Computed values

Compound, System, Theory, Remark, n-type Schottky barrier shift at the top interface with respect to the stoichiometric case [eV]
short-circuited Ru(0001)/Hf0.5Zr0.5O2(111)/Ru(0001) capacitor with a polar Pca2_1 film, "6 cation planes thick, ordered alloy, hcp Ru strained to fit the film, abrupt single-domain model, polarization counted from cubic fluorite, with Nb in place of all the outermost cations and 1/2 O added for each outermost cation at its top interface, polarized away from the top interface", PBEsol on r2SCAN+rVV10 geometries, not checked against measurements, -0.33